First-principles data

r2SCAN run on ordered Zr0.75Ti0.25 (space group P6_3/mmc) finished: lightness (L*) = 84, redness (a*) = -2, b* (CIELAB color) = 3, C*ab = 3